Within PET-MAD-S 1.6 (machine-learned potential), LaTaAs in P4/nmm is found to have a mean atomic volume of 22.6 A^3/atom.

Within RPA@r2SCAN, trigonal C4HfNb2Ta in P3m1, no. 156 is found to have a ΔHf of -0.20 eV/atom.

Within optB88-vdW, monoclinic S4VW2 in C2/m, no. 12 is found to have a net magnetic moment μ of 0.37 μB/atom.

Within PBEsol+DMFT, VMn2Zn in P4/mmm is found to have a theoretical band gap of 0.00 eV.

tetragonal Ni4Pt in I4/m, no. 87 (-1.5% [110] uniaxial strain) was studied in MEAM (force field) (remark: without LO-TO splitting), where its ω_max(Γ) equals 262 cm-1.

Within PBEsol+SOC, orthorhombic ordered TaSi0.5Ge0.5 in Amm2, no. 38 (remark: doubtful) is found to have a mean carrier speed at the Fermi energy of 4.429 10⁵ m/s.

Within r²SCAN, orthorhombic Bi6Ca4O13 in Amm2, no. 38 is found to have a lowest zone-center optical phonon frequency (negative if imaginary) of 44.19 cm-1, an average electronic part of the relative permittivity of 4.985 and a directionally averaged long-wavelength refractive index of 2.233.

Within rev-vdW-DF2, trigonal LaNi2ScSn2 in P-3m1, no. 164 (P = 1 GPa) is found to have an average DOS within approximately ±0.2 eV of the Fermi level of 0.491 states/eV per atom.

Within HSE, monoclinic Hf2K3Te6Zr in Cm, no. 8 is found to have a mean atomic volume of 31.1 A^3/atom.

Within HSE, trigonal CGe6Si in P3m1, no. 156 ((0001)-plane biaxial strain: -0.75%) is found to have an average DOS within approximately ±0.2 eV of the Fermi level of 0.060 states/eV per atom, an elastic strain energy of 1.394 meV atom⁻¹ and a mean in-plane stress σ∥ (positive = tensile) of -1.547 GPa.

tetragonal Cd2GeSe4 in I-42m, no. 121 (+2.4% biaxial strain parallel to (001), zero out-of-plane strain) was studied in r²SCAN, where its lowest zone-center optical phonon frequency (negative if imaginary) equals 50.19 cm-1, its average electronic part of the relative permittivity equals 6.023 and its directionally averaged long-wavelength refractive index equals 2.454.

Within r²SCAN, monoclinic IrRuSi4Ti4 in C2/m, no. 12 is found to have an average DOS within approximately ±0.4 eV of the Fermi level of 0.687 states/eV per atom, a largest normal-mode wavenumber at the simulation cell's Brillouin-zone center of 510.8 cm-1 and a ΔH_mix relative to Ti2IrSi2 (Immm) and Ti2RuSi2 (Immm) of -0.303 meV atom⁻¹.

Within PET-OMat-S (machine-learned potential), tetragonal BiMgRb in P4/nmm, no. 129 is found to have a ΔHf of -0.45 eV/atom.

Within r²SCAN, rhombohedral AlBGa4N6 in R3, no. 146 (+1% [0001] uniaxial strain) is found to have an avg. transverse strain εT of -0.184 %.

Na8SF6 in R-3 was studied in GGA-PBEsol, where its elastic tensor component C11 equals 54.86 GPa, its elastic tensor component C12 equals 32.58 GPa, its elastic tensor component C13 equals 14.49 GPa, its elastic tensor component C33 equals 34.93 GPa and its elastic tensor component C44 equals 9.61 GPa.

Within r²SCAN, scheelite-type scandium vanadate is found to have a ΔHf of -3.15 eV/atom.

trigonal O2Sc2Se in P-3m1, no. 164 was studied in AM05, where its average electron effective mass equals 0.75 mₑ.

trigonal C4Nb2SiTi in P3m1, no. 156 was studied in LDA, where its average DOS within approximately ±0.2 eV of the Fermi level equals 0.492 states/eV per atom.

hexagonal Ag5Pt in P-62m, no. 189 was studied in r²SCAN, where its a-axis lattice constant equals 4.978 Å, its cell parameter along the c axis equals 4.720 Å, its ρ_calc equals 12.04 g/cm3, its average distance from each atom to its closest neighbor equals 2.848 Å and its shortest interatomic distance involving Pt equals 2.868 Å.

Within r²SCAN, Sr4SnTe5 in R-3m is found to have an average electron effective mass of 0.30 mₑ.

Within HSE, double perovskite Ba2LuO6Sb is found to have a theoretical band gap of 5.41 eV.

Within r²SCAN, monoclinic ordered Mg0.75Zn0.25O in C2/m, no. 12 ((100)-plane biaxial strain: +0.75%) is found to have an a-axis lattice constant of 9.853 Å, a cell length b of 3.006 Å, a cell parameter along the c axis of 5.201 Å, a ρ_calc of 4.431 g/cm3, an average distance from each atom to its closest neighbor of 2.108 Å and a shortest bond length from O to its first coordination sphere of 2.100 Å.

Cd2Hg2S3Te in Pc was studied in PBEsol+D3(BJ), where its mean atomic volume equals 26.8 A^3/atom.

Within PBEsol+D3(BJ), SrCu2O3 in Pmmn is found to have a theoretical band gap of 0.00 eV.

Within GGA-PBEsol, tetragonal Al2GaN4Sc in P4mm, no. 99 (remark: without LO-TO splitting) is found to have an ω_max(Γ) of 742 cm-1.

Within GGA-PBEsol, trigonal As2CsK2Rb3 in P3m1, no. 156 (+2% [0001] uniaxial strain) is found to have a lowest zone-center optical phonon frequency (negative if imaginary) of 38.10 cm-1.

In7Sn2 in P-31m was studied in r²SCAN, where its average DOS within approximately ±0.4 eV of the Fermi level equals 0.433 states/eV per atom.

monoclinic MgPb2SnTe4 in C2/m, no. 12 (P = 3 GPa) was studied in HSE, where its a-axis lattice constant equals 14.65 Å, its cell length b equals 4.388 Å, its cell parameter along the c axis equals 7.576 Å, its ρ_calc equals 7.387 g/cm3, its average distance from each atom to its closest neighbor equals 3.029 Å and its average distance from the Te site to its 6 nearest neighbors equals 3.111 Å.

monoclinic AlO7ScSi2 in C2, no. 5 was studied in GGA-PBEsol (remark: doubtful), where its mh* (harmonic average over directions) equals 2.726 mₑ.

Within PET-OMat-S (machine-learned potential), zinc-blende SiGe in F-43m (+2.25% uniaxial strain along [110]) is found to have an orientation-averaged phonon thermal conductivity at 300 K of 102.9 W/m·K and an average lattice thermal conductivity of the isotopically pure crystal at 300 K of 144.4 W/m·K.

monoclinic As4CdMg4Zn in Cm, no. 8 was studied in PET-OMat-S (machine-learned potential), where its lowest zone-center optical phonon frequency (negative if imaginary) equals 24.60 cm-1.

tetragonal Hf2N3V2 in I4/mmm, no. 139 was studied in GGA-PBEsol, where its incompressibility equals 248 GPa.